compound & space group & case & method & result \\
\hline
monoclinic ZrO2 & P21/c & Cl on O's site next to a vacancy of O, charge +3, on the O site with 3 Zr at 2.05 to 2.16 Å & DFT (r2SCAN) & net atomic charge from Bader analysis for one Zr atom 2.1 Å from the center of the defect 2.58 e; net atomic charge from Bader analysis for one O atom 2.4 Å from the center of the defect -1.31 e; net atomic charge from Bader analysis for one O atom 2.6 Å from the center of the defect -1.36 e; net atomic charge from Bader analysis for one O atom 2.7 Å from the center of the defect -1.34 e; Zr Bader charge averaged over 3 atoms located 2.8 Å from the center of the defect 2.62 e; Bader charge of one O atom 3.0 Å from the defect center (lower value of the 2 types at that distance) -1.38 e \\
HfZrO4 & Pc & interstitial O, polar orthorhombic phase, Hf and Zr in alternate (001) planes, charge -2, atom: Zr with 8 O at 2.04 to 2.62 Å, 2.1 Å from the defect & DFT (r2SCAN) & Zr Bader charge q (ground state) 2.64 e; change in Zr Bader charge relative to the perfect crystal -0.03 e \\